DFT results

With rev-vdW-DF2, we obtain for adsorbed atomic W on Si-terminated, (112)-oriented tetragonal WSi2 predosed with O to a coverage of 14.5 × 10¹⁴ atoms/cm² (in-plane cell area 1.24 nm²) (remark: the surface itself rearranges; the layer rearranges into a higher form than its reference, and a lower one may exist; an adsorbed state may be short-lived; the layer has a lower arrangement that the search missed; may include a further rebuilding of the surface) a net Bader charge on the adsorbate of 0.69 e, a work function change on adsorption of -0.18 eV and a highest harmonic wavenumber of the adsorbate of 210 cm-1.
With r²SCAN+rVV10, we obtain for MoO2Cl2 on the clean W-terminated WC(0001) surface (non-dissociative adsorption, θ = 1.14 nm⁻²) (remark: partly dissociated, with a bond stretched by over 18%; at best metastable, as a reacted form is lower in r2SCAN+rVV10) a net Bader charge on the adsorbate of -1.72 e and a work function change on adsorption of -0.29 eV.
Calculations on CH3O adsorbed on Ru(0001) precovered with 1.3 hfac per nm² (1.59 nm² cell, hfac: hexafluoroacetylacetonate) with rev-vdW-DF2 yield a net Bader charge on the adsorbate of -0.43 e, a work function change on adsorption of -0.22 eV and a highest harmonic wavenumber of the adsorbate of 3019 cm-1.
Calculations on PH3 adsorbed on Si(111), with one OH on each top Si atom (coverage 0.87 per nm², intact) with r²SCAN+rVV10 (remark: an idealized termination) yield a net Bader charge on the adsorbate of 0.05 e and a vacuum level shift on adsorption of -0.09 eV.
With rev-vdW-DF2, we obtain for Al(CH3)2 adsorbed on the mixed aluminum/iridium-terminated (110) face of IrAl already covered with 7.8 CH3 species per square nanometer (in-plane cell area 1.02 nm²) (remark: an adsorbed state may be short-lived) a net Bader charge on the adsorbate of 0.69 e, a work function change on adsorption of -0.07 eV and a highest harmonic wavenumber of the adsorbate of 3029 cm-1.
With r²SCAN+rVV10, we obtain for Zr(NMe2)4 adsorbed on GaN(0001), with NH2 on three in four of the top Ga atoms and NH3 on the rest (non-dissociative adsorption, θ = 0.95 nm⁻²) (remark: the slab has an unscreened polarization field) a net Bader charge on the adsorbate of 0.01 e and a vacuum level shift on adsorption of -0.11 eV.
Calculations on adsorbed SiH3SiH2 on Si-terminated TaSi2(10-12) carrying 7.9 pre-adsorbed Br per nm² (in-plane cell area 1.53 nm²) with rev-vdW-DF2 (remark: the surface itself rearranges; an adsorbed state may be short-lived; the layer has a lower arrangement that the search missed; may include a further rebuilding of the surface) yield a net Bader charge on the adsorbate of 0.14 e, a work function change on adsorption of 0.02 eV and a highest harmonic wavenumber of the adsorbate of 2191 cm-1.
Calculations on CH2C(CH)CH2 on η2-CuAl(001) with mixed Al/Cu termination (cell axes ordered b < c < a) with rev-vdW-DF2 yield a net Bader charge on the adsorbate of -1.85 e, a work function change on adsorption (one adsorbate per 1.23 nm²) of -0.03 eV and a highest harmonic wavenumber of the adsorbate of 3049 cm-1.
With rev-vdW-DF2, we obtain for NH on NH-precovered Mo(321) (precoverage 14.4 nm⁻²) (in-plane cell area 1.11 nm²) (remark: the search may have missed a lower arrangement of the layer) a net Bader charge on the adsorbate of -0.81 e, a work function change on adsorption of -0.12 eV and a highest harmonic wavenumber of the adsorbate of 3353 cm-1.
Calculations on Ir(CH2CHCH2)2(CH2CCH2) adsorbed on Ir(111) precovered with 5.0 CH3C per nm² (1.61 nm² cell) with rev-vdW-DF2 yield a net Bader charge on the adsorbate of -0.42 e, a work function change on adsorption of -0.21 eV and a highest harmonic wavenumber of the adsorbate of 3108 cm-1.
With rev-vdW-DF2, we obtain for BHOC(CF3)(CHC(CF3)(O)) adsorbed on the Rh (100) facet (remark: some starts fell apart, so it may be short-lived) a net Bader charge on the adsorbate of -0.76 e, a work function change on adsorption (one adsorbate per 1.82 nm²) of 0.27 eV and a highest harmonic wavenumber of the adsorbate of 3033 cm-1.
With rev-vdW-DF2, we obtain for SiH3CH3 on NiSi(111) with mixed Ni/Si termination and an iPr-amd precoverage of 1.3 per nm² (1.54 nm² cell, iPr-amd: N,N'-diisopropylacetamidinate) (remark: an adsorbed state may be short-lived) a net Bader charge on the adsorbate of -0.04 e, a work function change on adsorption of 0.07 eV and a highest harmonic wavenumber of the adsorbate of 3015 cm-1.
With rev-vdW-DF2, we obtain for Ru(tmm)(CO)3 adsorbed on Al-terminated RuAl(100) precovered with 5.0 C2H5 per nm² (1.61 nm² cell, tmm: trimethylenemethane) a net Bader charge on the adsorbate of -0.02 e, a work function change on adsorption of -0.39 eV and a highest harmonic wavenumber of the adsorbate of 3139 cm-1.
Calculations on OH on copper (100) covered by half a monolayer of Cl in fourfold hollow sites (c(2×2) overlayer) (non-dissociative adsorption, θ = 0.99 nm⁻²) with r²SCAN+rVV10 yield a net Bader charge on the adsorbate of -0.60 e, a work function change on adsorption of 0.13 eV and a magnitude of the adsorbate's Hirshfeld spin moment of 0.00 μB.
Calculations on Al(CH3)Cl adsorbed on Al/Rh-terminated RhAl(110) precovered with 5.9 Al(CH3) per nm² (1.01 nm² cell) with rev-vdW-DF2 yield a net Bader charge on the adsorbate of 0.44 e, a work function change on adsorption of 0.24 eV and a highest harmonic wavenumber of the adsorbate of 2998 cm-1.
Calculations on AlMe2(OiPr) adsorbed on bare GaAs(110) (non-dissociative adsorption, θ = 0.74 nm⁻²) with r²SCAN+rVV10 yield a net Bader charge on the adsorbate of 0.02 e and a vacuum level shift on adsorption of -0.42 eV.